DFT results

Calculations on RuCo3Ni3Zn (Fmm2) with r2SCAN (remark: doubtful: it includes the strain energy of another functional's geometry) yield an alloy formation enthalpy from the P4/mmm parent compounds RuNi6Zn and RuCo6Zn of -15.05 meV atom⁻¹.